DFT results

Y6GeSi2S3 in C2/m by r2SCAN -> ρλ along the worst axis 65.1 ×10⁻¹⁶ Ω m²
hexagonal YTiB4 in P6/mmm, #191 by r2SCAN -> ρλ along the worst axis 14.5 ×10⁻¹⁶ Ω m²
ZrTi3Sb4 in R3 by r2SCAN -> ρλ along the worst axis 18.6 ×10⁻¹⁶ Ω m²
orthorhombic Zr3PdC in Cmcm, #63 by r2SCAN -> ρλ along the worst axis 34.4 ×10⁻¹⁶ Ω m²
tetragonal V5Cr4Ga in P4/mmm, #123 by r2SCAN -> ρλ along the worst axis 127 ×10⁻¹⁶ Ω m²
monoclinic W3Al8 in C2/m, #12 by r2SCAN -> ρλ along the worst axis 306 ×10⁻¹⁶ Ω m²
hexagonal Y6FeSn2 in P-62m, #189 by r2SCAN -> ρλ along the worst axis 114 ×10⁻¹⁶ Ω m², current spin polarisation P 13 %
triclinic Au5GaSn4 in P1, #1 by r2SCAN -> ρλ along the worst axis 17.1 ×10⁻¹⁶ Ω m²
orthorhombic ordered Mg2.75Zn2.25Ag in Cmmm, #65 by r2SCAN -> ρλ along the worst axis 15.3 ×10⁻¹⁶ Ω m²
tetragonal Ba2La2Sb2O in I4/mmm, #139 by r2SCAN+rVV10 -> ρλ along the worst axis 109 ×10⁻¹⁶ Ω m², current spin polarisation P 8 %
orthorhombic ordered Ta0.5Nb0.5PdB in Amm2, #38 by r2SCAN -> ρλ along the worst axis 27.2 ×10⁻¹⁶ Ω m²
orthorhombic NpCo2B6 in Immm, #71 by r2SCAN -> ρλ along the worst axis 74.1 ×10⁻¹⁶ Ω m²
tetragonal Sr2CaAg4Zn3 in P-4m2, #115 by r2SCAN -> ρλ along the worst axis 23.6 ×10⁻¹⁶ Ω m²
Co2Se3 in R-3c by r2SCAN -> ρλ along the worst axis 83.8 ×10⁻¹⁶ Ω m²
LaPtZn2Al in Imm2 by r2SCAN -> ρλ along the worst axis 17.7 ×10⁻¹⁶ Ω m²
orthorhombic ZrTi4Ni2 in Cmmm, #65 by r2SCAN -> ρλ along the worst axis 23.3 ×10⁻¹⁶ Ω m²
monoclinic Zr8C2N3 in C2/m, #12 by r2SCAN -> ρλ along the worst axis 23.3 ×10⁻¹⁶ Ω m²
triclinic NiRh6Ir2 in P-1, #2 by r2SCAN -> ρλ along the worst axis 9.58 ×10⁻¹⁶ Ω m², current spin polarisation P -15 %
orthorhombic Zr3Au2Zn9 in Immm, #71 by r2SCAN -> ρλ along the worst axis 25.8 ×10⁻¹⁶ Ω m²
orthorhombic La2Rh2Cu in Immm, #71 by r2SCAN -> ρλ along the worst axis 23.6 ×10⁻¹⁶ Ω m²
hexagonal Sc6WTe2 in P-62m, #189 by r2SCAN -> ρλ along the worst axis 32.0 ×10⁻¹⁶ Ω m²
tetragonal Hf4CuSi in P4/mcc, #124 by r2SCAN -> ρλ along the worst axis 20.2 ×10⁻¹⁶ Ω m²
tetragonal Pd4Cu3Si in I4/mmm, #139 by r2SCAN -> ρλ along the worst axis 16.3 ×10⁻¹⁶ Ω m²
Mg2Pd9Bi in P4/mmm by r2SCAN -> ρλ along the worst axis 14.1 ×10⁻¹⁶ Ω m²